| compound | symmetry | system | method | remark | result | measured |
|---|---|---|---|---|---|---|
| Hf1 Nb1 O8 Ti2 | Cmmm, no. 65 | - | SevenNet-l3i5 (machine-learned potential) | - | min. optical phonon freq. at Γ (imag. as negative) 76.75 cm-1 | - |
| yttrium monoaluminate (YAlO<sub>3</sub>) | Pmc2<sub>1</sub>, no. 26 | (110) surface plane, 11.8 Å thick film | DFT-HSE06 | - | γ<sub>surf</sub> 1.5 J m-2 | - |
| Cd2 Te3 Zn1 | Cc, no. 9 | - | DFT-r2SCAN | - | mean atomic volume 33 Å³ per atom | - |
| MnGaGe | P4/nmm | Sc substituting for Ge, 1 in 8 | r²SCAN+rVV10 | - | electronic density of states near the Fermi level (within about 0.4 eV) 0.486 states/eV per atom; spin polarization near the Fermi level -21.85 %; total spin magnetic moment of the cell 25.17 Bohr magnetons; max. atomic spin moment m<sub>s</sub> 3.427 Bohr magnetons | - |
| dicobalt boride (Co<sub>2</sub>B) | I4/mcm, no. 140 | substitutional nitrogen on the boron site, on 1 of 8 sublattice sites | DFT-r2SCAN | - | unit-cell parameter a 4.902 Å; c-axis lattice parameter 4.309 Å; ⟨d<sub>NN</sub>⟩ (dopant site, 10-fold coordination) 2.149 Å; atomic volume change ΔΩ/Ω<sub>0</sub> 0.348 % | - |
| Al2 V5 (100) surface | C2/m, no. 12 | 9.1 Å thick film | DFT-r2SCAN | - | WF 3.9 eV | - |
| Ag1 In1 Se3 Zn1 | Cm, no. 8 | substitutional mercury on the indium site, on 1 of 6 sublattice sites | DFT-HSE06 | - | substitution energy E<sub>sub</sub> 1.8 eV | - |
| In3 Pu1 | Pm-3m, no. 221 | - | DFT-PBEsol | - | unit-cell parameter a 4.568 Å | a = 4.607 Å (partially ordered AuCu3 type) |
| As1 Ca3 P2 | P-62m, no. 189 | neutral calcium-on-arsenic antisite, simulation box of 36 atoms | DFT-PBEsol | doubtful: the cell isn't fully relaxed | total spin magnetic moment of the cell 0.000 Bohr magnetons; max. atomic spin moment m<sub>s</sub> 0.000 Bohr magnetons | - |
| Sb2Ge2O7 | C2/m | - | DFT-r2SCAN | - | hole effective mass (harmonic mean over directions) 1.330 m0 | - |
| Sb1 Te1 Y2 (110) surface | P4/mmm, no. 123 | 18.3 Å thick film | TM | doubtful: it includes the strain energy of another functional's geometry | γ<sub>surf</sub> 0.6 J m-2 | - |
| ordered W<sub>0.75</sub>Mo<sub>0.25</sub> | Fm-3m, no. 225 | substitutional tantalum on the tungsten site (next to 8 W), on 1 of 24 sublattice sites | DFT-r2SCAN | doubtful | substitution energy E<sub>sub</sub> -0.4 eV | - |
| NiPd7Cu4Sn4 | P-43m | - | DFT-r2SCAN | - | crystal density 10.49 g/cc; average nearest-neighbour interatomic distance 2.670 Å; unit-cell parameter a 6.237 Å; average distance between Ni and its 8 nearest neighbours 2.640 Å; average distance between Pd and its 8 nearest neighbours 2.710 Å | - |
| In5Ga3Te2Se6 | Cm | - | HSE12s+SOC | - | computed lowest direct band-gap energy E<sub>dir</sub> 1.244 eV | - |
| Chevrel-phase Mo<sub>3</sub>Te<sub>4</sub> | - | substitutional nitrogen on the tellurium site (3-fold site), on 1 of 16 sublattice sites | DFT-r2SCAN | - | substitution energy E<sub>sub</sub> 0.9 eV | - |
| As4 Ga6 In1 P3 | R3m, no. 160 | neutral arsenic-on-phosphorus antisite (site 2 of 3), pure-element reservoirs, 42-atom supercell | MACE-MPA-0 (machine-learned potential) | - | defect formation enthalpy ΔH<sub>f</sub> 0.2 eV | - |
| ordered Sn<sub>0.5</sub>Ge<sub>0.5</sub>SeS | P1, no. 1 | - | DFT (LDA) | doubtful: it includes the strain energy of another functional's geometry | ΔH<sub>mix</sub> relative to GeSeS (Pc) and SnSeS (Pc) 0.174 meV/atom | - |
| ordered Cd<sub>0.625</sub>Zn<sub>0.375</sub>Se | Cm, no. 8 | neutral cadmium-on-zinc antisite (site 1 of 3), simulation box of 32 atoms | r²SCAN+D4 | - | computed largest energy gap near the Fermi level 1.242 eV; computed energy gap between occupied and unoccupied states 1.242 eV | - |
| BiTaO4 | Pnc2 | Sb substituting for Bi, 1 in 4 | DFT-PBEsol | - | substitution energy E<sub>sub</sub> 0.3 eV | - |
| Au1 Fe2 Pt1 (110) surface | P4/mmm, no. 123 | 7.6 Å thick film | rMS-RPBEl | doubtful: it includes the strain energy of another functional's geometry | γ<sub>surf</sub> 1.8 J m-2 | - |
| reidite (ZrSiO4) | I41/a | Fe substituting for Zr, 1 in 8 | DFT-r2SCAN | - | unit-cell parameter a 4.725 Å; c-axis lattice parameter 10.54 Å; ⟨d<sub>NN</sub>⟩ (dopant site, 8-fold coordination) 2.199 Å; atomic volume change ΔΩ/Ω<sub>0</sub> -0.486 % | - |
| Se5 Si1 Y5 (100) surface | C2/m, no. 12 | 12.1 Å thick film | DFT-r2SCAN | - | γ<sub>surf</sub> 1.3 J m-2 | - |
| Ta2NbRu3GeSi2 | Amm2 | - | PET-MAD-S 1.6 (machine-learned potential) | - | E<sub>form</sub> -0.6 eV/atom | - |
| 4H-NbSe2 | P-6m2 | Cd substituting for Nb (site 3 of 3), 1 in 12 | BEEF-vdW | doubtful: it includes the strain energy of another functional's geometry | substitution energy E<sub>sub</sub> 3.2 eV | - |
| beta-InSe | P63/mmc | Sn substituting for Se, 1 in 16 | r²SCAN+D3(BJ) | - | unit-cell parameter a 4.005 Å; c-axis lattice parameter 17.36 Å; ⟨d<sub>NN</sub>⟩ (dopant site, 3-fold coordination) 2.969 Å; atomic volume change ΔΩ/Ω<sub>0</sub> 1.089 % | - |
| Mn1 O6 Pb1 Te1 (11-20) surface | P312, no. 149 | 7.7 Å thick film | HISS | not the ground state | net magnetic moment μ 0.3 μB/atom | - |
| LiLaPtSn | F-43m | Ag substituting for Pt, 1 in 8 | DFT-r2SCAN | - | unit-cell parameter a 6.971 Å; ⟨d<sub>NN</sub>⟩ (dopant site, 8-fold coordination) 3.050 Å; atomic volume change ΔΩ/Ω<sub>0</sub> 1.082 % | - |
| Ag1 Dy1 Te2 (100) surface | P-42<sub>1</sub>m, no. 113 | 3.5 Å thick film | DFT (LDA) | doubtful: it includes the strain energy of another functional's geometry | γ<sub>surf</sub> 0.7 J m-2 | - |
| Al1 Pd4 Sr2 Zn3 | P-4m2, no. 115 | neutral palladium vacancy defect (site 1 of 3), pure-element reservoirs, 30-atom supercell | DFT-r2SCAN | - | defect formation enthalpy ΔH<sub>f</sub> 1.5 eV | - |
| As2 Mn1 Ni1 Sr1 (100) surface | I-4m2, no. 119 | 4.0 Å thick film | DFT-r2SCAN | - | EA 4.4 eV | - |
| silver aluminium telluride (AgAlTe<sub>2</sub>) | I-42d, no. 122 | substitutional lead on the silver site, on 1 of 8 sublattice sites | DFT-HSE06 | doubtful: it includes the strain energy of another functional's geometry | substitution energy E<sub>sub</sub> 2.1 eV | - |
| RbIO2F2 | Pca21 | - | DFT-PBEsol | - | mean atomic volume 19 Å³ per atom | - |